Simulation summary

| Compound | Space group | System | Functional | Result |
|---|---|---|---|---|
| Au3Ag2Sn2 | C2/m, no. 12 | In_Ag, site fraction 1/8 | PBEsol | substitution energy -0.21 eV |
| Ti2ZnAl | P4/mmm, no. 123 | neutral Al_Zn, pure-element reservoirs, 32-atom supercell | r2SCAN+D3(BJ)-ATM | formation enthalpy -0.38 eV |